Computed values

Crystal & Symmetry & System & Method & Result \\
\hline
La$_6$Ir$_3$P & P2$_1$/m, #11 & - & DFT-r2SCAN & shortest La–Ir distance 2.78 Å; shortest La–P distance 3.08 Å \\
UIr & Cmcm, #63 & 193Ir Mössbauer parameters & DFT-r2SCAN & Ir IS vs. Ir metal 2.94 mm/s \\